Computed values

hexagonal Zr2Se(11-20) surface (space group #194), 6.9 Å film by BEEF-vdW (remark: doubtful: it includes the strain energy of another functional's geometry) -> E_surf 1.51 J/m^2
cubic aluminum vanadate (space group #216), O-site Se (Se_{O}), 1 in 16 by HSE06 -> computed widest band gap in the vicinity of the Fermi level 3.370 eV, computed gap between the highest occupied and lowest unoccupied levels 3.370 eV